DFT results

Within r2SCAN+rVV10, the reaction O-H* + TiCl4 → O-TiCl3* + HCl (first ligand exchange) on hydroxylated m-HfO2(001) slab carrying 7.6 bridging OH groups per square nanometre (A_cell = 1.06 nm²) is found to have a change in zero-point energy from the adsorbed initial state to the transition state of -0.03 eV, a ΔE_ZPE of the TS, referenced to infinitely separated reactants of 0.00 eV, a ΔZPE of adsorption prior to reaction of 0.03 eV and a zero-point energy correction to the reaction energy (separated reactants to separated products) of -0.11 eV.

Within r2SCAN+rVV10, the reaction O-AsCl2* + H2O → O-AsCl(OH)* + HCl (co-reactant's ligand exchange; following O-H* + AsCl3 → O-AsCl2* + HCl; the grafted As is bonded to one O of the surface) on α-cristobalite SiO2(101) surface with 4.9 single silanol groups/nm² (A_cell = 1.63 nm²) is found to have a change in zero-point energy from the adsorbed initial state to the transition state of -0.06 eV, a ΔE_ZPE of the TS, referenced to infinitely separated reactants of 0.04 eV, a ΔZPE of adsorption prior to reaction of 0.11 eV and a zero-point energy correction to the reaction energy (separated reactants to separated products) of -0.06 eV.

Within r2SCAN+rVV10, the etch step (*Si)2(*SiH)Si(NH2) + H2O(g) + H2O(g) → (*Si)2Si(NH2)(OH) + *SiH2 + H2O(g) (H2O breaking the Si-Si dimer bond, with a second H2O as the proton's relay) on (100) face of silicon in the 2×1 reconstruction, with each dimer passivated by one NH2 and one H and NH2 confined to one side of the row (A_cell = 1.18 nm²) (remark: the saddle may be that of another motion) is found to have a ΔE_ZPE, adsorbed reactant to TS of -0.04 eV and a vibrational zero-point correction to the saddle-point energy relative to the infinitely separated reactants of 0.13 eV.

Within r2SCAN+rVV10, the reaction SiH2CH3* → SiH(CH3)* + H* (decomposition of an adsorbed fragment; the group's H moves to a surface Ge atom that is two bonds from its site, and its Si atom bonds to a surface Ge atom that is two bonds from its site) at the two atoms of one dimer (Ge-SiH2CH3 and Ge-H) on otherwise adsorbate-free Ge(001)-(2×1) (in-plane supercell area 2.56 nm²) is found to have a ZPE correction to E_a of -0.05 eV and a difference in zero-point energy between products and reactants (products minus reactants) of -0.01 eV.

Within r2SCAN+rVV10, the reaction Cl* + H* → HCl(g) (recombinative desorption) at two bonded surface atoms (Al-Cl and Sb-H) on otherwise clean (110)-oriented AlSb surface (in-plane supercell area 1.61 nm²) is found to have a ZPE correction to E_a of -0.09 eV and a zero-point energy correction to the reaction energy to the separated products of -0.03 eV.

The reaction OH* + AcOH → OAc* + H2O (surface group's replacement) on a-InGaZnO4 slab with a surface OH concentration of 6.9 per nm² (A_cell = 1.16 nm²) was studied in r2SCAN+rVV10 (remark: one patch of a glass that a learned potential made), where its change in zero-point energy from the adsorbed initial state to the transition state equals -0.05 eV, its ΔE_ZPE of the TS, referenced to infinitely separated reactants equals -0.03 eV, its ΔZPE of adsorption prior to reaction equals 0.02 eV and its zero-point energy correction to the reaction energy (separated reactants to separated products) equals -0.08 eV.

The reaction Si2Cl6 → SiCl3* + SiCl3* (dissociative adsorption; SiCl3 = trichlorosilyl) on clean wurtzite ZnO(10-10) surface (in-plane supercell area 1.34 nm²) was studied in r2SCAN+rVV10, where its change in activation energy on including ZPE, with the adsorbed state as the initial state equals -0.01 eV, its ZPE contribution to the saddle-point energy relative to the separated reactants equals 0.00 eV, its zero-point vibrational energy (ZPVE) correction to the adsorption energy of the reactant before it reacts equals 0.01 eV and its ZPE correction to the reaction energy, separated reactants → product equals 0.02 eV.

Within r2SCAN+rVV10, the etch step CH3F(g) → CH3 (on 1 O) + F (on 2 Sr), with the surface's Ti-O parted (CH3F breaking its C-F bond) on tetragonal SrTiO3(001) (clean, SrO-terminated) (1.21 nm² slab cell) is found to have a ZPE(TS) − ZPE(adsorbed state) of -0.07 eV, a change in zero-point energy from the separated reactants to the transition state of -0.03 eV, a ΔZPE_ads (before reaction) of 0.04 eV and a ZPE correction to the reaction energy (separated reactants → product) of 0.02 eV.